Calculated properties

Formula, Symmetry, Case, experiment, Method, Remark, Result
ZnRhZrMg, F4̄3m, -, -, DFT (r2SCAN), -, electron-phonon resistivity at 300 K 35 μΩ cm
KSeO₂F (potassium fluoroselenite), P2₁/m, -0.8% uniaxial strain along [100], -, evGW0@r2SCAN, -, theoretical E_g 7.5 eV
GaAlCuAgTe₄, I4̄, -, -, DFT-PBEsol, -, aggregate shear-wave velocity V_S 1.910 km s⁻¹; Debye temperature derived from elastic moduli 209.2 K
TaRb₂F₄, I4/mmm, on the lattice of Rb2VF4, -, DFT-PBEsol, -, N(E) within ~0.4 eV of E_F 0.623 states/eV per atom; highest zone-center phonon frequency of the computed cell 561.4 cm-1
Pd₄RuCo₃Si₄, I4̄2m, -, -, DFT (r2SCAN), -, E_f -0.4 eV per atom
InCuNiTi, F4̄3m, -, -, DFT (r2SCAN), -, lattice constant a 6.126 angstrom; D_calc 8.231 g/cc; mean nearest-neighbour distance 2.653 angstrom
Au₅Ti, Cmmm, at 20 GPa, -, HSEsol, -, cell volume per atom 15 Å³ per atom
CoZrGe, P4/nmm, -, -, MACE-MPA-0 (machine-learned potential), -, E_f -0.7 eV per atom
InPt, P6₃/mmc, -, -, DFT-PBEsol, -, cell volume per atom 20 Å³ per atom
L12 titanium trialuminide, Pm3̄m, -, TiAl3 (I4/mmm): formation enthalpy = -34 kcal/mol, PET-OMAD-S (machine-learned potential), -, E_f -0.4 eV per atom
LaZr3, Cmmm, -, -, DFT-PBEsol, -, cell volume per atom 24 Å³ per atom
Ti₂WC₃, Cm, -, -, DFT (r2SCAN), -, cell volume per atom 11 Å³ per atom
ScZn2SbO6, R3, -, -, r2SCAN+rVV10, -, E_f -2.2 eV per atom
Zn₂Ni₃La, Cmmm, -, -, MACE-MPA-0 (machine-learned potential), without LO-TO splitting, maximum zone-center phonon frequency (no LO-TO splitting) 223 cm-1
AlSc₂Y₂N₅, Immm, -, -, DFT (r2SCAN), -, cell volume per atom 12 Å³ per atom
Au₂InSb, P1, -, -, PET-OMAD-S (machine-learned potential), -, cell volume per atom 21 Å³ per atom